formula & symmetry & case & functional & remark & result \\
\hline
MnAlBO₄ & Pnma & temperature: 300 & r2SCAN+U & without scattering by spins & mean lattice thermal conductivity with one isotope of each element at 300 K by the Boltzmann equation in r2SCAN+U 8.46 W/(m K) \\
Mo2O3(PO4)2 & Fmm2 & temperature: 300 & r2SCAN+U & - & mean lattice thermal conductivity with one isotope of each element at 300 K by the Boltzmann equation in r2SCAN+U 2.01 W/(m K); share of the heat-carrying phonons' scattering that is by four-phonon collisions at 300 K by the Boltzmann equation in r2SCAN+U 27.6 %; free path beyond which half of the heat is carried at 300 K by the Boltzmann equation in r2SCAN+U 2.3 nm \\
NiTa₂O₆ & P4₂/mnm & - & r2SCAN+U & without scattering by spins & mean lattice thermal conductivity with one isotope of each element at 300 K by the Boltzmann equation in r2SCAN+U 6.76 W/(m K) \\
V₂W₃O₁₄ & P2₁/c & temperature: 300 & r2SCAN+U & - & mean lattice thermal conductivity with one isotope of each element at 300 K by the Boltzmann equation in r2SCAN+U 1.80 W/(m K); share of the heat-carrying phonons' scattering that is by four-phonon collisions at 300 K by the Boltzmann equation in r2SCAN+U 13.1 %; free path beyond which half of the heat is carried at 300 K by the Boltzmann equation in r2SCAN+U 2.4 nm \\
Ho₁₃Cr₅Sb₆O₄₂ & C2/m & temperature: 300 & r2SCAN+U & without scattering by spins & mean lattice thermal conductivity with one isotope of each element at 300 K by the Boltzmann equation in r2SCAN+U 2.25 W/(m K) \\
TiTaVO6 & I41md & temperature: 300 & r2SCAN+U & without scattering by spins & mean lattice thermal conductivity with one isotope of each element at 300 K by the Boltzmann equation in r2SCAN+U 3.72 W/(m K) \\
Cu₃TiTa₃O₁₁ & C2 & temperature: 300 & r2SCAN+U & - & mean lattice thermal conductivity with one isotope of each element at 300 K by the Boltzmann equation in r2SCAN+U 1.89 W/(m K); share of the heat-carrying phonons' scattering that is by four-phonon collisions at 300 K by the Boltzmann equation in r2SCAN+U 12.2 %; free path beyond which half of the heat is carried at 300 K by the Boltzmann equation in r2SCAN+U 10.3 nm \\
Cu₂Ta₃NbO₁₁ & Cc & temperature: 300 & r2SCAN+U & - & mean lattice thermal conductivity with one isotope of each element at 300 K by the Boltzmann equation in r2SCAN+U 2.13 W/(m K); share of the heat-carrying phonons' scattering that is by four-phonon collisions at 300 K by the Boltzmann equation in r2SCAN+U 17.1 %; free path beyond which half of the heat is carried at 300 K by the Boltzmann equation in r2SCAN+U 6.1 nm \\
MgVO₂ & P4mm & temperature: 300 & r2SCAN+U & without scattering by spins & mean lattice thermal conductivity with one isotope of each element at 300 K by the Boltzmann equation in r2SCAN+U 28.79 W/(m K) \\
VF₂ & Pmn2₁ & temperature: 300 & r2SCAN+U & without scattering by spins & mean lattice thermal conductivity with one isotope of each element at 300 K by the Boltzmann equation in r2SCAN+U 7.97 W/(m K) \\